We ran DFT (PBEsol) on monoclinic Lu4SnTe4 (space group No. 12) and found that its E_f is -1.14 eV/atom.
We ran OFR2 on monoclinic Cs3KO8 (space group No. 5) (remark: doubtful: it includes the strain energy of another functional's geometry) and found that its E_f is -0.86 eV/atom.